First-principles data

With HISS, we obtain for O interstitial in amorphous In-Ga-O (In:Ga = 1:5) (at a site where it rests at charge 0 as a peroxide ion, with O bonded to Ga at 1.97 Å, Ga at 2.01 Å, and O bonded to Ga at 1.92 Å, Ga at 2.02 Å) (remark: a learned potential made the glass; not checked against measurements, and a related check on crystals missed; a single hole may be bound too weakly; one site in one model; includes a lasting rearrangement of the glass; a lower form of another sort isn't counted) a double acceptor level (-/2-) below E_c of 3.10 eV and a double acceptor level (-/2-) above E_v of 0.94 eV. With HISS, we obtain for O interstitial in amorphous Ga-Zn-O (Ga:Zn = 1:1) (at a site where it rests at charge 0 as a peroxide ion, with O bonded to Ga at 1.93 Å, Zn at 2.02 Å, and O bonded to Zn at 1.96 Å, Zn at 1.96 Å) (remark: a learned potential made the glass; not checked against measurements, and a related check on crystals missed; a single hole may be bound too weakly; one site in one model; may include the glass's own relaxation) an acceptor level (0/-) below E_c of 1.51 eV, a double acceptor level (-/2-) below E_c of 2.08 eV, an acceptor level (0/-) above E_v of 2.55 eV and a double acceptor level (-/2-) above E_v of 1.99 eV. Calculations on interstitial O in amorphous InGaZnO4 of low density (5.53 g/cm³) (at a site where it rests at charge 0 as a peroxide ion, with O bonded to Zn at 2.00 Å, Ga at 2.05 Å, In at 2.38 Å, and O bonded to Zn at 1.97 Å, Zn at 2.11 Å) with HISS (remark: a learned potential made the glass; not checked against measurements, and a related check on crystals missed; a single hole may be bound too weakly; one site in one model; includes a lasting rearrangement of the glass) yield an acceptor level (0/-) below E_c of 1.30 eV, a double acceptor level (-/2-) below E_c of 1.77 eV, an acceptor level (0/-) above E_v of 2.20 eV and a double acceptor level (-/2-) above E_v of 1.73 eV.